bare Si(100), with buckled dimers (p(2×2)), O atom (bonded to C, and to Si of the surface) of intact adsorbed acetic acid, coverage 0.85 per nm² | HSE06 ΔSCF on r2SCAN+rVV10 geometries | oxygen 1s ionisation energy referred to the adsorbate-free surface's vacuum level after calibration against a single measured line: 536.04 eV
metal-insulator-metal stack (monoclinic HfO2(010), W(110) electrodes, O excess of 5.6 atoms/nm²), O atom (bonded to 2 Hf at 2.02 to 2.05 Å and 1 W at 2.05 Å; 1.9 Å into the monoclinic HfO2(010) from the electrode's outer plane) in a stack | LAK ΔSCF on r2SCAN geometries (remark: atoms' shifts narrowly missed their lab check; one small model of the interface; the oxide's binding energies are probably too high) | O 1s CEBE (zero at EF, scale calibrated to one measured line): 530.71 eV
bare (111)-oriented copper surface, O atom (in C3H9GeO3; bonded to C and Ge, and to Cu of the surface; one of 2 alike) of reacted Ge(OMe)4 (split into C3H9GeO3 (on Cu) and CH3O (on Cu)), areal coverage of 1.14 per square nanometer | RPBE ΔSCF on r2SCAN+rVV10 geometries (remark: its lab check passed, but had no case like this; other products may be lower) | oxygen 1s electron binding energy below the Fermi level after calibration against a single experimental peak: 531.37 eV
amorphous InGaZnO4 with 6.9 OH per nm², surface O atom (bonded to 3 Ga; 2.6 Å below the adsorbate-free surface's top heavy atom) beside intact adsorbed AlMe2Cl, coverage 0.86 per nm² | PBEsol ΔSCF on r2SCAN+rVV10 geometries (remark: its lab check passed, but had no case like this; one small patch, and a learned potential made the glass; the surface is metastable, as it has a lower form; a bond of the surface opens) | oxygen 1s ionisation energy referred to the adsorbate-free surface's vacuum level after calibration against a single measured line: 535.10 eV | ΔEB(O 1s) relative to the substrate line: 0.45 eV
bare (111)-oriented rhodium surface, O atom (bonded to O, and to Rh of the surface; one of 2 alike) of intact adsorbed O3, areal coverage of 1.01 per square nanometer | r2SCAN ΔSCF on r2SCAN+rVV10 geometries (remark: at best metastable, as a reacted form is lower) | oxygen 1s electron binding energy below the Fermi level after calibration against a single experimental peak: 530.44 eV
HfO2(-111) (monoclinic, hydroxylated, 2.3 terminal OH nm⁻² + 2.3 bridging OH nm⁻²), surface O atom (bonded to 3 Hf, and to Ru of the adsorbate; 1.4 Å below the adsorbate-free surface's top heavy atom; one of 2 alike) beside the adsorbed product of the step O-H* + RuCp2 → O-Ru(C5H5)* + CpH, areal coverage of 0.76 per square nanometer | PBEsol ΔSCF on r2SCAN+rVV10 geometries (remark: its lab check passed, but had no case like this; the product may have lower forms) | oxygen 1s ionisation energy referred to the adsorbate-free surface's vacuum level after calibration against a single measured line: 535.32 eV | ΔEB(O 1s) relative to the substrate line: -0.02 eV
gaseous triethoxyborane (B(OEt)3), O atom (bonded to B and C; one of 3 alike), free molecule | HSE06 ΔSCF on r2SCAN+rVV10 geometries | O 1s core ionization energy (vacuum-level reference, calibrated using one measured peak): 537.93 eV | XPS chemical shift of O 1s vs. O bonded to 2 H in H2O(g): -1.97 eV
α-cristobalite SiO2(101) with 4.9 single silanols per nm², O atom (bonded to C and Hf; accepting an H bond from O; one of 4 alike) of intact adsorbed Hf(OMe)4, coverage 0.61 per nm² | HSE06 ΔSCF on r2SCAN+rVV10 geometries (remark: its lab check passed, but had no case like this) | oxygen 1s ionisation energy referred to the adsorbate-free surface's vacuum level after calibration against a single measured line: 536.60 eV | ΔEB(O 1s) relative to the substrate line: -1.35 eV
bare α-Al2O3 (0001) substrate, surface O atom (bonded to 2 Al, and to Si of the adsorbate; 0.1 Å above the adsorbate-free surface's top heavy atom; one of 3 alike) beside reacted SiBr4 (split into Br3Si (on Al and O) and Br (on Al)), areal coverage of 0.73 per square nanometer | HSE06 ΔSCF on r2SCAN+rVV10 geometries (remark: its lab check passed, but had no case like this; other products may be lower) | oxygen 1s ionisation energy referred to the adsorbate-free surface's vacuum level after calibration against a single measured line: 536.76 eV | ΔEB(O 1s) relative to the substrate line: 1.52 eV
Ir(111) surface with a 1/4 ML (2×2) oxygen overlayer in fcc hollow sites, surface O atom (bonded to H and 2 Ir; donating an H bond to F; 0.4 Å above the adsorbate-free surface's top heavy atom) beside reacted HF (split into F (on Ir) and H (on O)), areal coverage of 0.98 per square nanometer | r2SCAN ΔSCF on r2SCAN+rVV10 geometries (remark: its lab check passed, but had no case like this; other products may be lower) | oxygen 1s electron binding energy below the Fermi level after calibration against a single experimental peak: 530.27 eV
gaseous hexafluoroacetylacetone (enol) (Hhfac), O atom (bonded to H and C; donating an H bond to O), free molecule | r2SCAN ΔSCF on r2SCAN+rVV10 geometries | O 1s core ionization energy (vacuum-level reference, calibrated using one measured peak): 540.43 eV | XPS chemical shift of O 1s vs. O bonded to 2 H in H2O(g): 0.53 eV | initial-state component of the O 1s binding energy shift with respect to O coordinated by 2 H atoms in gaseous H2O: 2.29 eV | final-state relaxation contribution to the O 1s chemical shift from oxygen bonded to 2 hydrogen atoms in the free H2O molecule: -1.76 eV
bare Mo(110), O atom (in C10H14CuO4; bonded to C, and to Mo of the surface) of the adsorbed product of the step Cu(acac)2 → Cu(acac)* + acac*, coverage 0.89 per nm² | r2SCAN ΔSCF on r2SCAN+rVV10 geometries (remark: its lab check passed, but had no case like this; the product may have lower forms) | oxygen 1s electron binding energy below the Fermi level after calibration against a single experimental peak: 530.81 eV
HfO2 (amorphous) contacted on both sides by TiN(001), O atom (bonded to 4 Hf at 2.04 to 2.83 Å; 2.6 Å from the defect's centre; 4.5 Å into the amorphous HfO2 from the electrode's outer plane) at an O vacancy (4.3 Å into the amorphous HfO2 from the electrode's outer plane) in a stack | PBEsol ΔSCF on r2SCAN geometries (remark: atoms' shifts narrowly missed their lab check; one small model of the interface; the stack has a lower, rebuilt form; the oxide's binding energies are probably too high) | O 1s CEBE (zero at EF, scale calibrated to one measured line): 531.23 eV
bare, unpassivated (110) RuAl, O atom (bonded to S) of intact adsorbed SO2, areal coverage of 1.00 per square nanometer | r2SCAN ΔSCF on r2SCAN+rVV10 geometries (remark: its lab check passed, but had no case like this) | oxygen 1s electron binding energy below the Fermi level after calibration against a single experimental peak: 529.88 eV
bare MgO(100), O atom (bonded to H and C, and to Mg of the surface; donating an H bond to O) of intact adsorbed MeOH, coverage 0.71 per nm² | HSE06 ΔSCF on r2SCAN+rVV10 geometries | oxygen 1s ionisation energy referred to the adsorbate-free surface's vacuum level after calibration against a single measured line: 537.44 eV | ΔEB(O 1s) relative to the substrate line: 3.75 eV
bare (110)-oriented tungsten surface, O atom (bonded to C, and to W of the surface) of intact adsorbed CO, areal coverage of 0.88 per square nanometer | r2SCAN ΔSCF on r2SCAN+rVV10 geometries (remark: its lab check passed, but had no case like this) | oxygen 1s electron binding energy below the Fermi level after calibration against a single experimental peak: 530.97 eV
fluorinated (-111) face of monoclinic-phase ZrO2 carrying 18.0 fluorine atoms per square nanometer, surface O atom (bonded to 3 Zr; 1.9 Å below the surface's top heavy atom; one of 3 alike) | PBEsol ΔSCF on r2SCAN+rVV10 geometries (remark: its lab check passed, but had no case like this; the surface is metastable, as it has a lower form) | O 1s core ionization energy (vacuum-level reference, calibrated using one measured peak): 538.03 eV | ΔEB(O 1s) relative to the substrate line: 0.51 eV
TiN(111) covered by 2/3 ML O + 1/3 ML OH, both on the N sites that continue the bulk lattice, surface O atom (bonded to 3 Ti, and to Mo of the adsorbate; level with the adsorbate-free surface's top heavy atom) beside the adsorbed product of the step O-H* + MoO2Cl2 → O-MoO2Cl* + HCl, areal coverage of 1.08 per square nanometer | r2SCAN ΔSCF on r2SCAN+rVV10 geometries (remark: its lab check passed, but had no case like this; an idealized termination; the product may have lower forms) | oxygen 1s electron binding energy below the Fermi level after calibration against a single experimental peak: 531.74 eV
hydroxyl-covered wurtzite-type ZnO(0001) bearing 5.6 bridge-bonded OH groups per square nanometer, surface O atom (bonded to 3 Zn, and to In of the adsorbate; 0.1 Å below the adsorbate-free surface's top heavy atom) beside the adsorbed product of the step O-H* + InMe3 → O-InMe2* + CH4, areal coverage of 0.92 per square nanometer | r2SCAN ΔSCF on r2SCAN+rVV10 geometries (remark: its lab check passed, but had no case like this; the slab has an unscreened polarization field; the slab's own field lowers the top's lines by roughly 0.2 eV against the substrate's; the product may have lower forms) | oxygen 1s ionisation energy referred to the adsorbate-free surface's vacuum level after calibration against a single measured line: 532.39 eV | ΔEB(O 1s) relative to the substrate line: -0.89 eV | O 1s core-level shift excluding final-state screening, relative to the same line of the substrate: -0.75 eV
bare Ge(100) slab with p(2×2) dimer buckling, O atom (bonded to H and C, and to Ge of the surface) of intact adsorbed iPrOH, areal coverage of 0.78 per square nanometer | r2SCAN ΔSCF on r2SCAN+rVV10 geometries | oxygen 1s ionisation energy referred to the adsorbate-free surface's vacuum level after calibration against a single measured line: 538.40 eV
Si0.5Ge0.5(100) with Si–OH and Ge–H on every dimer, alternating sides along the dimer row, surface O atom (bonded to H and Si, and to In of the adsorbate; level with the adsorbate-free surface's top heavy atom) beside reacted InMe3 (split into C2H6In (on Ge and O) and CH3 (on Si)), areal coverage of 0.82 per square nanometer | PBEsol ΔSCF on r2SCAN+rVV10 geometries (remark: its lab check passed, but had no case like this; one random arrangement of the alloy; other products may be lower) | oxygen 1s ionisation energy referred to the adsorbate-free surface's vacuum level after calibration against a single measured line: 537.27 eV
gaseous ozone (O3), O atom (bonded to O; one of 2 alike), free molecule | PBEsol ΔSCF on r2SCAN+rVV10 geometries | O 1s core ionization energy (vacuum-level reference, calibrated using one measured peak): 541.77 eV | XPS chemical shift of O 1s vs. O bonded to 2 H in H2O(g): 1.87 eV
clean Si-Co-Si trilayer-terminated CoSi2(111), O atom (bonded to O, and to Si of the surface; one of 2 alike) of intact adsorbed O2, areal coverage of 0.91 per square nanometer | RPBE ΔSCF on r2SCAN+rVV10 geometries (remark: its lab check passed, but had no case like this; at best metastable, as a reacted form is lower; a bond of the surface opens) | oxygen 1s electron binding energy below the Fermi level after calibration against a single experimental peak: 530.76 eV
gaseous 2-dimethylaminoethanol (Hdmae), O atom (bonded to H and C), free molecule | RPBE ΔSCF on r2SCAN+rVV10 geometries | O 1s core ionization energy (vacuum-level reference, calibrated using one measured peak): 538.05 eV | XPS chemical shift of O 1s vs. O bonded to 2 H in H2O(g): -1.85 eV
hydroxylated anatase TiO2(001) at a terminal OH coverage of 4.7 nm⁻², surface O atom (bonded to Mo of the adsorbate; 3.0 Å above the adsorbate-free surface's top heavy atom) beside reacted MoF6 (split into F5MoO (with O from the slab, on Ti) and F (on Ti)), areal coverage of 0.78 per square nanometer | HSE06 ΔSCF on r2SCAN+rVV10 geometries (remark: its lab check passed, but had no case like this; the real surface's full reconstruction is left out; other products may be lower; less sure, as electrons probably drifted into a level that the hole pulls down) | oxygen 1s ionisation energy referred to the adsorbate-free surface's vacuum level after calibration against a single measured line: 538.85 eV | ΔEB(O 1s) relative to the substrate line: 3.10 eV
Si3N4(0001) (β phase, NH2: 6.0 nm⁻², NH: 6.0 nm⁻²), O atom (bonded to C and Hf; one of 4 alike) of intact adsorbed Hf(OEt)4, areal coverage of 0.67 per square nanometer | r2SCAN ΔSCF on r2SCAN+rVV10 geometries (remark: its lab check passed, but had no case like this) | oxygen 1s ionisation energy referred to the adsorbate-free surface's vacuum level after calibration against a single measured line: 535.18 eV
bare NiSi (010) substrate (Pnma axes, b < a, c), O atom (in OH; bonded to H, and to Si of the surface; accepting an H bond from O) of reacted H2O2 (split into 2 × OH (on Si)), areal coverage of 0.89 per square nanometer | r2SCAN ΔSCF on r2SCAN+rVV10 geometries (remark: its lab check passed, but had no case like this; the thin slab distorts; the surface is metastable, as it has a lower form; other products may be lower) | oxygen 1s electron binding energy below the Fermi level after calibration against a single experimental peak: 532.04 eV
bare (0001)-oriented ruthenium surface, O atom (bonded to H and C, and to Ru of the surface) of intact adsorbed CF3COOH, areal coverage of 0.99 per square nanometer | r2SCAN ΔSCF on r2SCAN+rVV10 geometries (remark: its lab check passed, but had no case like this) | oxygen 1s electron binding energy below the Fermi level after calibration against a single experimental peak: 532.50 eV
gaseous tetraethoxysilane (Si(OEt)4), O atom (bonded to C and Si; one of 4 alike), free molecule | RPBE ΔSCF on r2SCAN+rVV10 geometries | O 1s core ionization energy (vacuum-level reference, calibrated using one measured peak): 537.43 eV | XPS chemical shift of O 1s vs. O bonded to 2 H in H2O(g): -2.47 eV
monoclinic HfO2(001) film with TaC(001) top and bottom electrodes, O atom (bonded to 2 Hf at 2.03 to 2.04 Å and 1 Ta at 2.14 Å; 2.1 Å into the monoclinic HfO2(001) from the electrode's outer plane) in a stack | LAK ΔSCF on r2SCAN geometries (remark: atoms' shifts narrowly missed their lab check; one small model of the interface; the oxide's binding energies are probably too high) | O 1s CEBE (zero at EF, scale calibrated to one measured line): 530.82 eV
bare Co(0001), O atom (bonded to C, and to Co of the surface) of intact adsorbed HCOOH, coverage 1.19 per nm² | PBEsol ΔSCF on r2SCAN+rVV10 geometries | oxygen 1s electron binding energy below the Fermi level after calibration against a single experimental peak: 532.23 eV
bare, unpassivated (10-10) AlN, O atom (in ClMoO2; bonded to Mo) of the adsorbed product of the step MoO2Cl2 → MoO2Cl* + Cl*, areal coverage of 1.08 per square nanometer | r2SCAN ΔSCF on r2SCAN+rVV10 geometries (remark: its lab check passed, but had no case like this; the product may have lower forms) | oxygen 1s ionisation energy referred to the adsorbate-free surface's vacuum level after calibration against a single measured line: 535.63 eV